* tetragonal ordered Hf0.75Zr0.25O2 in I-42m, Bi replacing Zr (Bi_Zr), 1 in every 5 substituted: vdW-DF-cx (remark: doubtful: it includes the strain energy of another functional's geometry) substitution energy 8.56 eV
* cubic Sr4SbTe3 in Pm-3m, Pb replacing Sb (Pb_Sb), 1 in every 4 substituted: GGA-PBEsol substitution energy 1.01 eV
* orthorhombic Ir3RuO8 in Immm: MACE-MPA-0 (machine-learned potential) elastic Debye temperature 433.1 K
* cubic Ti3SnC in Pm-3m: vdW-DF-cx bulk modulus 157 GPa
* PtSeTe in P21/m, (010) surface, 9.8 Å film: r²SCAN (remark: doubtful) density of states within about 0.2 eV of the Fermi level 0.364 states/eV per atom
* Y3Pd2Al7 in R-3m: r²SCAN lattice constant a 5.492 Å, lattice constant c 25.92 Å
* monoclinic SnSe3(100) slab in P21/m, 11.2 Å thick film: rev-vdW-DF2 calculated band gap 0.24 eV
* Ta2RhC in R-3m, neutral Ta vacancy, 28-atom cell, from the pure elements: HSE06 (remark: doubtful: it includes the strain energy of another functional's geometry) defect formation energy 3.96 eV
* Zr2TiC2 in C2/m, (010) surface, 9.3 Å film: r2SCAN+SOC work function 3.61 eV
* trigonal Mg2Al2Se5 in P-3m1, Zn replacing Al (Zn_Al), 1 in every 8 substituted: MS1 (remark: doubtful: the moment doesn't fit the electron count, so bands are partly filled on this k-mesh) net spin moment of the cell 0.776 μB, largest spin moment on one atom 0.148 μB
* TiCoNi4Al4 in P1, neutral Ti-on-Al antisite (next to 2 Co and 6 Ni), 30-atom cell: HSE06 density of states within about 0.4 eV of the Fermi level 0.343 states/eV per atom
* SC16 GaAs in Pa-3, W replacing Ga (W_Ga), 1 in every 16 substituted: N12 (remark: doubtful) net spin moment of the cell 0.482 μB, largest spin moment on one atom 0.325 μB
* monoclinic ordered SnTe0.125S0.875 in Cm: r2SCAN+rVV10 hole mass (harmonic mean over directions) 0.553 m_e, energy of mixing from SnS and SnTe in the Pnma structure 21.66 meV/atom
* antiperovskite Ti₃AlC, Bi atom occupying an Al lattice site, 1/8 substitution: LDA (remark: doubtful: it includes the strain energy of another functional's geometry) substitution energy 0.75 eV
* tetragonal Fe4Ge(110) slab in I4/m, 8.7 Å thick film: HSE12s (remark: doubtful) work function 3.76 eV
* fcc Fe in Fm-3m: HISS density of states within about 0.4 eV of the Fermi level 0.530 states/eV per atom, spin polarisation near the Fermi level -52.76 %, largest spin moment on one atom 3.169 μB [experiment: ordered moment = 0.7 μB (γ, for Fe, neutron diffraction)]
* InZnVF6 in P312, (11-20) surface, 10.7 Å film: PBEsol+U net moment 0.22 μB per atom
* HfPtPb, (110)-oriented slab, roughly 11 angstroms thick: HSE06 calculated band gap 0.00 eV
* orthorhombic VW(001) slab in Imma, 4.3 Å thick film: r²SCAN mean distance to the nearest neighbour 2.536 Å, distance between the film's outermost nuclei 2.014 Å, shortest distance between two atoms 2.536 Å
* NbPt12Zn3 in P4/mmm, neutral N interstitial, 32-atom cell, from the pure elements: GGA-PBEsol defect formation energy 2.46 eV
* orthorhombic Pb5Sn3S8 in Pmm2, neutral S vacancy defect (Vac_S) (site 2 of 6), 32 atoms/cell: HSE06 (remark: doubtful: the cells may differ in a second way, such as a distortion that only some of them made, so their differences needn't come from the stated change) calculated widest gap near the Fermi level 0.362 eV, calculated gap between filled and empty levels 0.362 eV
* trigonal Hf3S4Se2 in P31m, 2D sheet, 2L: HSE06+D3 calculated smallest direct gap 2.386 eV
* tetragonal NbMo5Pt2 in P-4m2: SevenNet-0 (machine-learned potential) shear modulus (Hill average) 51.59 GPa, Young's modulus (Hill average) 144.6 GPa, highest zone-centre vibration of the computed cell 253.5 cm⁻¹, energy of mixing from Mo3Pt and Nb3Pt in the Pm-3n structure -39.28 meV/atom, Poisson's ratio (Hill average) 0.401, longitudinal speed of sound in a polycrystal 5.035 km/s
* hexagonal La2PdNiSb2 in P-6m2: GGA-PBEsol volume 23.8 Å³ per atom